r2SCAN+rVV10 with HSE06 band edges predicts that an arsenic dopant on a germanium site in tetragonal GeS2 [P4_2/nmc] (under the most favorable growth conditions for the defect) has a formation energy with Fermi level at valence band top (charge +1) of 0.11 eV, a formation energy with Fermi level at valence band top (charge 0) of 1.21 eV and a formation energy with Fermi level at valence band top (charge -1) of 2.53 eV.
r2SCAN with HSE06 band edges predicts that a chlorine dopant on an oxygen site in orthorhombic InLa3O6 [Cmc2_1] (at (0, 0.47, 0.73) on Wyckoff site 4a, growth optimized to form this defect) has a formation energy with Fermi level at valence band top (charge +1) of -1.38 eV and a formation energy with Fermi level at valence band top (charge -1) of 5.40 eV.
r2SCAN+rVV10 with HSE06 band edges gives a fluorine dopant on a selenium site in monoclinic AuAgTeSe3 [P2_1/m] (2e site, x = 0.4, y = 0.25, z = 0.35, in the growth limit that most favours the defect) a formation energy with Fermi level at valence band top (charge +1) of 1.82 eV, a formation energy with Fermi level at valence band top (charge 0) of 1.89 eV and a formation energy with Fermi level at valence band top (charge -1) of 2.24 eV.
r2SCAN+rVV10 with HSE06 band edges predicts that an arsenic vacancy defect in cubic ordered GaSb0.75As0.25 [P-43m] (under the most favorable growth conditions for the defect) (remark: further charges may be stable) has a formation energy with Fermi level at valence band top (charge -3) of 4.45 eV.
r2SCAN with HSE06 band edges predicts that a native calcium interstitial in orthorhombic CaB4S7 [Pmn2_1] (under the most favorable growth conditions for the defect) has a formation energy with Fermi level at valence band top (charge +2) of 1.13 eV and a formation energy with Fermi level at valence band top (charge +1) of 3.94 eV.
r2SCAN+rVV10 with HSE06 band edges predicts that a sulfur vacancy defect in monoclinic Ta2Cu3Tl3S8 [C2] (Wyckoff position 4c at (0.17, 1.0, 0.93), growth conditions giving the defect its lowest formation energy) (remark: further charges may be stable) has a formation energy with Fermi level at valence band top (charge -4) of 13.02 eV.
r2SCAN with HSE06 band edges gives a europium dopant on a strontium site in alpha-NaFeO2-type HfSrN2 (under the most favorable growth conditions for the defect) a formation energy with Fermi level at valence band top (charge +2) of -0.35 eV, a formation energy with Fermi level at valence band top (charge +1) of -0.74 eV and a formation energy with Fermi level at valence band top (charge 0) of 0.14 eV.
r2SCAN+rVV10 with HSE06 band edges gives P on Si's site in Ag2CdSiTe4 [I-42m] (in the growth that favours it most) a formation energy with Fermi level at valence band top (charge +1) of 0.80 eV, a formation energy with Fermi level at valence band top (charge 0) of 1.33 eV and a formation energy with Fermi level at valence band top (charge -1) of 2.26 eV.